{"compound": "MgIr2Ga2", "space_group": "P4/mbm", "system": "at 3 GPa", "method": "HSE12s", "DOS near EF (about ±0.2 eV) [states/eV per atom]": 0.199}